First-principles data

* aqueous SiF3-OSiH3 + NH3 reaction (Si–O cleavage, SiO2 cluster model), 3 additional explicit water molecules, 1 M etchant, associative pathway, not the lowest path found: PBE0-D3(BJ)/SMD//B3LYP-D4 (remark: this method missed its lab check; rough, as a constrained structure stands in for a saddle) ΔG‡(25 °C, largest rise from reactants or any earlier minimum) 84.4 kJ/mol
* amorphous oxide with a metal composition of In:Ga:Zn = 2:1:1, Ga atom (bonded to 4 O; 3.02 Å from the defect) at an O vacancy holding one H (charge -1; as H on metal; the missing O was bonded to 1 In, 1 Ga and 1 Zn; nearest metals Zn at 1.9 Å, In at 2.2 Å, Ga at 2.4 Å, Ga at 3.0 Å and Ga at 3.4 Å): LAK on r2SCAN geometries (remark: such values missed their lab check; a learned potential made the glass; metals trap two of the electrons, and in HSE06 such forms are almost never as stable as charge +1; includes a lasting rearrangement of the glass) nuclear quadrupole coupling constant C_Q of ⁷¹Ga 24.6 MHz
* the gas-phase dissociative electron attachment e⁻ + GeH2(thf) → GeH2⁻ + THF, thf: tetrahydrofuran: PBE0-D3(BJ)//ωB97X-D3(BJ) (remark: not checked against measurements) thermochemical threshold at 0 K -0.39 eV
* reactant complex of the gas-phase reaction HfCpCl3 + Si(OH)(CH3)(OSiH3)2 → Hf(OSi(CH3)(OSiH3)2)Cl3 + CpH, singlet; second reactant: a molecular model of a silanol beside a methyl; surface modeled: a low-k organosilicate: ωB97X-D3(BJ) r_Hf–C (bond cleaved in the reaction) 2.46 Å, Mayer bond order for the hafnium–carbon bond that undergoes cleavage in the reaction 1.92, r_H–O (bond cleaved in the reaction) 0.97 Å, Mayer bond order for the hydrogen–oxygen bond that undergoes cleavage in the reaction 0.86, Hf–O separation for the bond created by the reaction 2.29 Å, Hf-O MBO (bond formed on reaction) 0.39